DFT results

Q: What does r2SCAN and PBEsol+U give for CrTiVSe<sub>4</sub> [No. 8] (remark: signs depend on the cell's orientation)?
A: The piezoelectric strain constant d31 is 0.2 pC/N, the piezoelectric strain constant d32 is 2.2 pC/N, the piezoelectric strain constant d33 is -0.8 pC/N and the piezoelectric strain constant d35 is 0.8 pC/N.

Q: What does r2SCAN+rVV10 give for SrZnCl<sub>4</sub> [No. 88]?
A: The c<sub>V</sub>(298 K) is 0.480 J/g·K.

Task: estimate the r2SCAN result for Ba<sub>3</sub>Dy<sub>4</sub>O<sub>9</sub> [No. 155].
Answer: pressure coefficient dω/dp of the highest optical phonon 8.0 cm-1/GPa, γ<sub>i</sub> of the highest-frequency mode 1.34, lowest Grüneisen parameter among modes from 50 cm-1 upward 0.44 and incompressibility 113 GPa

Q: What does r2SCAN+rVV10 give for Sr<sub>3</sub>CaSb<sub>2</sub>S [No. 71] (remark: has imaginary modes)?
A: The most negative phonon frequency is -44 1/cm, the max. phonon frequency is 407 1/cm and the highest LO phonon frequency at Γ is 407 1/cm.

Task: estimate the HSE06+SOC result for p-type conduction in CuScHfSe<sub>4</sub> [No. 74].
Answer: maximum S²σ/τ at 300 K for abs(S) ≥ 100 μV/K 4.7 ×10¹⁰ W/(m K² s) and maximum S²σ/τ at 900 K for abs(S) ≥ 100 μV/K 29 ×10¹⁰ W/(m K² s)

Q: What does r2SCAN give for VSi<sub>2</sub> [No. 70]?
A: The 1D u<sub>rms</sub>(V) at 298 K is 0.051 Å and the 1D u<sub>rms</sub>(Si) at 298 K is 0.063 Å.

Q: What does r2SCAN+U give for NaMnCrF<sub>6</sub> [No. 150] (temperature: 300 K)?
A: The κ<sub>ph</sub> is 2.1 W/(m K), the κ<sub>L</sub> (isotopically pure) is 2.1 W/(m K), the lattice thermal conductivity at a grain size of 100 nm is 1.8 W/(m K), the thermal diffusivity due to phonons is 0.79 mm²/s, the C<sub>V</sub> per unit volume is 2.70 MJ/(m³ K) and the heat-capacity-weighted anharmonic linewidth (% of frequency) is 3.3.

Task: estimate the r2SCAN+U result for Ba<sub>2</sub>Ni(BO<sub>3</sub>)<sub>2</sub> [No. 12].
Answer: 1D u<sub>rms</sub>(Ba) at 0 K 0.037 Å, 1D u<sub>rms</sub>(Ni) at 0 K 0.042 Å, 1D u<sub>rms</sub>(B) at 0 K 0.053 Å and 1D u<sub>rms</sub>(O) at 0 K 0.060 Å

Q: What does r2SCAN give for Bi<sub>3</sub>O<sub>3</sub>S [No. 148] (remark: has imaginary modes; may be too low, without LO-TO splitting)?
A: The max. phonon frequency is 498 1/cm.

Q: What does HSE06+SOC give for holes in BiTe2 [C2/m]?
A: The (S²σ/τ)_max at T = 300 K is 10 ×10¹⁰ W/(m K² s), the (S²σ/τ)_max at T = 600 K is 31 ×10¹⁰ W/(m K² s) and the (S²σ/τ)_max at T = 900 K is 47 ×10¹⁰ W/(m K² s).

Q: What does r2SCAN give for Ni<sub>2</sub>FeSe<sub>4</sub> [No. 12]?
A: The cell volume per atom is 17.9 Å³ per atom.

Q: What does r2SCAN+rVV10 give for Hg<sub>2</sub>ZnTe<sub>3</sub> [No. 9] (temperature: 300 K)?
A: The median mean free path of heat-carrying phonons is 34 nm, the median velocity of the phonons responsible for heat conduction is 1.4 km s⁻¹ and the median phonon lifetime (heat-carrying modes) is 28 ps.